| formula | space group | case | functional | work function φ [eV] |
|---|---|---|---|---|
| Pt2Si3 | P63/mmc | (0001) surface, 18.2 Å film | r2SCAN meta-GGA | 4.31 |